| crystal | space group | method | ΔHf [eV atom⁻¹] | measured |
|---|---|---|---|---|
| IrRhS3 | R-3 | r²SCAN+rVV10 | -0.58 | - |
| CRu3Th | Pm-3m | r²SCAN+rVV10 | -0.31 | - |
| NaLaZn2O4 | P21/c | r²SCAN | -2.23 | - |
| Al5CuNi3 | R3m | r²SCAN | -0.54 | - |
| InPTi2 | P63/mmc | r²SCAN | -0.81 | - |
| Ba2O6SbZn | Fm-3m | r²SCAN+rVV10 | -2.24 | - |
| Pt3S2 | R-3m | r²SCAN+rVV10 | 0.15 | - |
| FeRu3Si4 | R-3m | r²SCAN | -0.52 | - |
| MoO3 | P21 | r²SCAN | -2.07 | MoO3 (MoO3 type, Pnma): formation enthalpy -745.6 kJ/mol (298 K) |
| In9S10 | P-3m1 | r²SCAN | -0.70 | - |
| β-NaFeO2-type GaLiS2 | - | r²SCAN | -1.19 | - |
| MgCrV(PO4)2F2 | P-1 | r²SCAN+U | -2.75 | - |